Computed values

Calculations on the reaction O-H* + Hf(MeCp)2Me(OMe) → O-Hf(MeCp)2Me* + MeOH (Hf(MeCp)2Me(OMe) = methoxo(methyl)bis(methylcyclopentadienyl)hafnium) at a full inhibitor layer of (dimethylamino)trimethylsilane (bound by SiMe3(NMe2) + H* → SiC3H9* + C2H7N; 2.8 per nm²), less one molecule per cell, on a-SiO2 (4.1 OH/nm²) (in-plane cell area 1.45 nm²) with rev-vdW-DF2//r2SCAN+rVV10 (remark: not checked against measurements; an unconfirmed saddle; one patch of a glass that a learned potential made; the slab has a lower form) yield an energy of the transition state with respect to the separated reactants of -0.03 eV, an activation energy Ea referenced to the adsorbed state of 0.82 eV and an increase in TS energy caused by the inhibitor, relative to the uninhibited surface, each at its best site of 0.69 eV.